Simulation summary

| Compound | Space group | System | Method | Result |
|---|---|---|---|---|
| sodium manganese zinc phosphide (Na$_{2}$MnZnP$_{2}$) | P$\bar{4}$m2 | - | PBE | harmonic average of the effective mass of holes over crystal directions 0.388 mₑ; maximum spin magnetic moment on a single atom 3.592 Bohr magnetons |
| Hf$_{3}$ZrS$_{3}$Se$_{5}$ | P3m1 | +3.6% (0001) biaxial strain, out-of-plane dimension fixed | PBE+D3(BJ) | harmonic average of the effective mass of holes over crystal directions 0.356 mₑ; total energy per atom referenced to zero strain 26.66 meV per atom; ⟨σ$_{∥}$⟩ (tension positive) 4.802 GPa |